DFT results

Q: What does HSE06 on r²SCAN+rVV10 geometries give for monoclinic HfO2 (P21/c) alloyed with Sc and Ta at 12.5% and 12.5% of the metal sites, respectively (fully relaxed, single Hf24Sc4Ta4O64 SQS) (remark: not checked against measurements)?
A: The E_HOMO − E_HOMO(polar Pca2_1 phase), anion-aligned is 0.03 eV and the E_CBM − E_CBM(polar Pca21 phase), aligned at the anions is -0.21 eV.

Q: What does HSE06 on r²SCAN+rVV10 geometries give for tetragonal (P42/nmc) Hf0.5Zr0.5O2 with La on 12.5% of the cation sites and Ta on 12.5% of the cation sites (stress-free, one quasi-random Hf12Zr12La4Ta4O64 cell) (remark: not checked against measurements; the polar phase is strongly distorted; the tetragonal cell is distorted, and is tetragonal only on average)?
A: The E_HOMO − E_HOMO(polar Pca2_1 phase), anion-aligned is 0.03 eV and the E_CBM − E_CBM(polar Pca21 phase), aligned at the anions is -0.01 eV.

Task: estimate the HSE06 on r²SCAN+rVV10 geometries result for antipolar orthorhombic Hf0.5Zr0.5O2 (Pbca) with 6.25 cat.% Al, 3.12 cat.% Si and charge-compensating oxygen vacancies (1.56% of O sites) (fully relaxed, single Zr15Hf14Al2SiO63 SQS) (remark: not checked against measurements; the polar phase is strongly distorted).
Answer: E_HOMO − E_HOMO(polar Pca2_1 phase), anion-aligned 0.13 eV and E_CBM − E_CBM(polar Pca21 phase), aligned at the anions 0.17 eV

Task: estimate the HSE06 on r²SCAN+rVV10 geometries result for Be-doped, O-deficient tetragonal Hf0.5Zr0.5O2 (P42/nmc) with Be on 6.25% of cation sites and compensating vacancies on 3.12% of O sites (fully relaxed, single Hf15Zr15Be2O62 SQS) (remark: not checked against measurements).
Answer: E_HOMO − E_HOMO(polar Pca2_1 phase), anion-aligned -0.09 eV and E_CBM − E_CBM(polar Pca21 phase), aligned at the anions 0.09 eV

Task: estimate the HSE06 on r²SCAN+rVV10 geometries result for antipolar orthorhombic (Pbca) ZrO2 doped with 3.12 cat.% Sn (fully relaxed, single Zr31SnO64 SQS) (remark: not checked against measurements).
Answer: E_HOMO − E_HOMO(polar Pca2_1 phase), anion-aligned -0.12 eV and E_CBM − E_CBM(polar Pca21 phase), aligned at the anions -0.11 eV

Q: What does HSE06 on r²SCAN+rVV10 geometries give for non-polar orthorhombic (Pbcn) HfO2 with Zr on 50% of the cation sites, with the dopants filling adjacent cation planes in turn, normal to the polar phase's c axis (fully relaxed Hf16Zr16O64 supercell) (remark: not checked against measurements)?
A: The E_HOMO − E_HOMO(polar Pca2_1 phase), anion-aligned is -0.42 eV and the E_CBM − E_CBM(polar Pca21 phase), aligned at the anions is 0.22 eV.

Task: estimate the HSE06 on r²SCAN+rVV10 geometries result for B-doped antipolar orthorhombic Pbca HfO2 with 6.25% B on the cation sites and 1.56% charge-compensating O vacancies on the O sites (fully relaxed, single Hf30B2O63 SQS) (remark: not checked against measurements).
Answer: E_HOMO − E_HOMO(polar Pca2_1 phase), anion-aligned 0.02 eV and E_CBM − E_CBM(polar Pca21 phase), aligned at the anions -0.09 eV

Q: What does HSE06 on r²SCAN+rVV10 geometries give for tetragonal (P42/nmc) ZrO2 with Ce on 6.25% of the cation sites, with the dopants filling adjacent cation planes in turn, normal to the polar phase's b axis (stress-free, Zr30Ce2O64 cell) (remark: not checked against measurements)?
A: The E_HOMO − E_HOMO(polar Pca2_1 phase), anion-aligned is -0.16 eV and the E_CBM − E_CBM(polar Pca21 phase), aligned at the anions is 0.10 eV.

Q: What does HSE06 on r²SCAN+rVV10 geometries give for defective monoclinic Hf0.5Zr0.5O2 (P21/c) containing non-charge-compensated O vacancies, 1.56% of O sites (fully relaxed, single Hf16Zr16O63 SQS) (remark: not checked against measurements)?
A: The E_HOMO − E_HOMO(polar Pca2_1 phase), anion-aligned is -0.05 eV and the E_CBM − E_CBM(polar Pca21 phase), aligned at the anions is -0.08 eV.

Q: What does HSE06 on r²SCAN+rVV10 geometries give for the tetragonal P42/nmc phase of ZrO2 with Si on 6.25% of the cation sublattice and charge-uncompensated vacancies on 3.12% of the O sublattice (fully relaxed, single Zr30Si2O62 SQS) (remark: not checked against measurements)?
A: The E_HOMO − E_HOMO(polar Pca2_1 phase), anion-aligned is 0.05 eV and the E_CBM − E_CBM(polar Pca21 phase), aligned at the anions is 0.03 eV.

Q: What does HSE06 on r²SCAN+rVV10 geometries give for Pbcn HfO2 doped with Mo on 6.25% of cation sites, charge-compensated by vacancies on 3.12% of cation sites (fully relaxed, single Hf29Mo2O64 SQS) (remark: not checked against measurements)?
A: The E_HOMO − E_HOMO(polar Pca2_1 phase), anion-aligned is -0.33 eV and the E_CBM − E_CBM(polar Pca21 phase), aligned at the anions is 0.25 eV.

Q: What does HSE06 on r²SCAN+rVV10 geometries give for antipolar orthorhombic (Pbca) HfO2 co-doped with 12.5 cat.% Gd and 12.5 cat.% Nb (fully relaxed, single Hf24Gd4Nb4O64 SQS) (remark: not checked against measurements; 4f levels left out)?
A: The E_HOMO − E_HOMO(polar Pca2_1 phase), anion-aligned is 0.00 eV and the E_CBM − E_CBM(polar Pca21 phase), aligned at the anions is -0.18 eV.

Task: estimate the HSE06 on r²SCAN+rVV10 geometries result for antipolar orthorhombic ZrO2 (Pbca) with 6.25 cat.% La, 6.25 cat.% Ga and charge-compensating oxygen vacancies (3.12% of O sites) (fully relaxed, single Zr28La2Ga2O62 SQS) (remark: not checked against measurements; the polar phase is strongly distorted).
Answer: E_HOMO − E_HOMO(polar Pca2_1 phase), anion-aligned -0.01 eV and E_CBM − E_CBM(polar Pca21 phase), aligned at the anions 0.09 eV

Q: What does HSE06 on r²SCAN+rVV10 geometries give for HfO2 with the monoclinic P21/c structure, Ni acceptors on 6.25% of the cation sublattice, O-site vacancies (3.12%) providing charge compensation (fully relaxed, single Hf30Ni2O62 SQS) (remark: not checked against measurements)?
A: The E_HOMO − E_HOMO(polar Pca2_1 phase), anion-aligned is 0.01 eV and the E_CBM − E_CBM(polar Pca21 phase), aligned at the anions is -0.10 eV.

Task: estimate the HSE06 on r²SCAN+rVV10 geometries result for antipolar Hf0.5Zr0.5O2 (orthorhombic, Pbca, No. 61) with site occupancies of 6.25% V (cation) and 3.12% N (anion) (fully relaxed, single Hf15Zr15V2O62N2 SQS) (remark: not checked against measurements).
Answer: E_HOMO − E_HOMO(polar Pca2_1 phase), anion-aligned -0.15 eV and E_CBM − E_CBM(polar Pca21 phase), aligned at the anions -0.03 eV

Task: estimate the HSE06 on r²SCAN+rVV10 geometries result for antipolar orthorhombic (Pbca) ZrO2 with B on 12.5% of the cation sites and compensating vacancies on 3.12% of the O sites (stress-free, one quasi-random Zr28B4O62 cell) (remark: not checked against measurements; the polar phase is strongly distorted).
Answer: E_HOMO − E_HOMO(polar Pca2_1 phase), anion-aligned 0.02 eV and E_CBM − E_CBM(polar Pca21 phase), aligned at the anions -0.09 eV

Task: estimate the HSE06 on r²SCAN+rVV10 geometries result for antipolar orthorhombic HfO2 (Pbca) with 12.5 cat.% Y, 6.25 cat.% Si and charge-compensating oxygen vacancies (3.12% of O sites) (fully relaxed, single Hf26Y4Si2O62 SQS) (remark: not checked against measurements; the polar phase is strongly distorted).
Answer: E_HOMO − E_HOMO(polar Pca2_1 phase), anion-aligned -0.10 eV and E_CBM − E_CBM(polar Pca21 phase), aligned at the anions -0.03 eV

Task: estimate the HSE06 on r²SCAN+rVV10 geometries result for monoclinic (P21/c) HfO2 with Al on 12.5% of the cation sites and compensating vacancies on 3.12% of the O sites, with the dopants clustered on neighbouring sites (stress-free, Hf28Al4O62 cell) (remark: not checked against measurements).
Answer: E_HOMO − E_HOMO(polar Pca2_1 phase), anion-aligned 0.11 eV and E_CBM − E_CBM(polar Pca21 phase), aligned at the anions -0.03 eV

Task: estimate the HSE06 on r²SCAN+rVV10 geometries result for Yb-doped, O-deficient tetragonal Hf0.5Zr0.5O2 (P42/nmc) with Yb on 12.5% of cation sites and compensating vacancies on 3.12% of O sites (fully relaxed, single Hf14Zr14Yb4O62 SQS) (remark: not checked against measurements; 4f levels left out).
Answer: E_HOMO − E_HOMO(polar Pca2_1 phase), anion-aligned 0.02 eV and E_CBM − E_CBM(polar Pca21 phase), aligned at the anions 0.27 eV

Task: estimate the HSE06 on r²SCAN+rVV10 geometries result for Nb:Hf0.5Zr0.5O2, monoclinic P21/c, with Nb on 12.5% and compensating vacancies on 3.12% of the cation sites (fully relaxed, single Zr14Hf13Nb4O64 SQS) (remark: not checked against measurements).
Answer: E_HOMO − E_HOMO(polar Pca2_1 phase), anion-aligned -0.11 eV and E_CBM − E_CBM(polar Pca21 phase), aligned at the anions 0.08 eV

Q: What does HSE06 on r²SCAN+rVV10 geometries give for Gd-doped antipolar orthorhombic Pbca HfO2 with 6.25% Gd on the cation sites and 1.56% charge-compensating O vacancies on the O sites (fully relaxed, single Hf30Gd2O63 SQS) (remark: not checked against measurements; 4f levels left out)?
A: The E_HOMO − E_HOMO(polar Pca2_1 phase), anion-aligned is -0.12 eV and the E_CBM − E_CBM(polar Pca21 phase), aligned at the anions is 0.54 eV.

Task: estimate the HSE06 on r²SCAN+rVV10 geometries result for t-phase Hf0.5Zr0.5O2 (space group P42/nmc) with 3.12 cation% Al and 3.12 cation% Ta (fully relaxed, single Hf15Zr15AlTaO64 SQS) (remark: not checked against measurements).
Answer: E_HOMO − E_HOMO(polar Pca2_1 phase), anion-aligned -0.18 eV and E_CBM − E_CBM(polar Pca21 phase), aligned at the anions 0.16 eV

Q: What does HSE06 on r²SCAN+rVV10 geometries give for tetragonal (P42/nmc) Hf0.5Zr0.5O2 with In on 6.25% of the cation sites and Ta on 6.25% of the cation sites (stress-free, one quasi-random Hf14Zr14In2Ta2O64 cell) (remark: not checked against measurements)?
A: The E_HOMO − E_HOMO(polar Pca2_1 phase), anion-aligned is -0.13 eV and the E_CBM − E_CBM(polar Pca21 phase), aligned at the anions is -0.03 eV.

Task: estimate the HSE06 on r²SCAN+rVV10 geometries result for Te-doped t-ZrO2 (P42/nmc, 12.5% Te on cation sites) (fully relaxed, single Zr28Te4O64 SQS) (remark: not checked against measurements).
Answer: E_HOMO − E_HOMO(polar Pca2_1 phase), anion-aligned -0.16 eV and E_CBM − E_CBM(polar Pca21 phase), aligned at the anions -0.01 eV

Q: What does HSE06 on r²SCAN+rVV10 geometries give for antipolar orthorhombic ZrO2 (Pbca) with 12.5 cat.% Gd, 6.25 cat.% Si and charge-compensating oxygen vacancies (3.12% of O sites) (fully relaxed, single Zr26Gd4Si2O62 SQS) (remark: not checked against measurements; the polar phase is strongly distorted; 4f levels left out)?
A: The E_HOMO − E_HOMO(polar Pca2_1 phase), anion-aligned is -0.06 eV and the E_CBM − E_CBM(polar Pca21 phase), aligned at the anions is -0.18 eV.

Task: estimate the HSE06 on r²SCAN+rVV10 geometries result for monoclinic (P21/c) HfO2 with Y on 6.25% of the cation sites, compensating vacancies on 1.56% of the O sites and uncompensated vacancies on 3.12% of the O sites (stress-free, one quasi-random Hf30Y2O61 cell) (remark: not checked against measurements; an electronic state is unsure).
Answer: E_HOMO − E_HOMO(polar Pca2_1 phase), anion-aligned -0.07 eV and E_CBM − E_CBM(polar Pca21 phase), aligned at the anions -0.02 eV

Q: What does HSE06 on r²SCAN+rVV10 geometries give for tetragonal (P42/nmc) ZrO2 doped with Al on 6.25% of the cation sites, with compensating vacancies on 1.56% and uncompensated vacancies on 1.56% of the O sites (fully relaxed, single Zr30Al2O62 SQS) (remark: not checked against measurements)?
A: The E_HOMO − E_HOMO(polar Pca2_1 phase), anion-aligned is 0.14 eV and the E_CBM − E_CBM(polar Pca21 phase), aligned at the anions is 0.11 eV.

Task: estimate the HSE06 on r²SCAN+rVV10 geometries result for antipolar orthorhombic (Pbca) Hf0.5Zr0.5O2 doped with 6.25 cat.% Ge (fully relaxed, single Hf15Zr15Ge2O64 SQS) (remark: not checked against measurements).
Answer: E_HOMO − E_HOMO(polar Pca2_1 phase), anion-aligned 0.11 eV and E_CBM − E_CBM(polar Pca21 phase), aligned at the anions -0.30 eV

Q: What does HSE06 on r²SCAN+rVV10 geometries give for antipolar orthorhombic (Pbca) ZrO2 co-doped with 3.12 cat.% Ga and 3.12 cat.% Ta (fully relaxed, single Zr30GaTaO64 SQS) (remark: not checked against measurements)?
A: The E_HOMO − E_HOMO(polar Pca2_1 phase), anion-aligned is -0.09 eV and the E_CBM − E_CBM(polar Pca21 phase), aligned at the anions is -0.14 eV.

Q: What does HSE06 on r²SCAN+rVV10 geometries give for monoclinic (P21/c) HfO2 with Nd on 6.25% of the cation sites and compensating vacancies on 1.56% of the O sites (stress-free, one quasi-random Hf30Nd2O63 cell) (remark: not checked against measurements; 4f levels left out)?
A: The E_HOMO − E_HOMO(polar Pca2_1 phase), anion-aligned is 0.00 eV and the E_CBM − E_CBM(polar Pca21 phase), aligned at the anions is 0.12 eV.

Q: What does HSE06 on r²SCAN+rVV10 geometries give for antipolar orthorhombic (Pbca) Hf0.5Zr0.5O2 with Nd on 12.5% of the cation sites and compensating vacancies on 3.12% of the O sites (stress-free, one quasi-random Hf14Zr14Nd4O62 cell) (remark: not checked against measurements; 4f levels left out)?
A: The E_HOMO − E_HOMO(polar Pca2_1 phase), anion-aligned is -0.03 eV and the E_CBM − E_CBM(polar Pca21 phase), aligned at the anions is -0.01 eV.

Task: estimate the HSE06 on r²SCAN+rVV10 geometries result for HfO2 with the monoclinic P21/c structure, Mg acceptors on 3.12% of the cation sublattice, O-site vacancies (1.56%) providing charge compensation (fully relaxed, single Hf31MgO63 SQS) (remark: not checked against measurements).
Answer: E_HOMO − E_HOMO(polar Pca2_1 phase), anion-aligned 0.03 eV and E_CBM − E_CBM(polar Pca21 phase), aligned at the anions 0.26 eV